DFT results

Li₆P₂Te₇Se (Pm, monoclinic) was studied in PET-OMat-S (machine-learned potential) (remark: doubtful: the cell and its end members may not have kept one structure), where its energy of mixing ΔE_mix (reference states: Li₃PSe₄ and Li₃PTe₄, both in space group Pmn21) equals 1.574 meV/atom.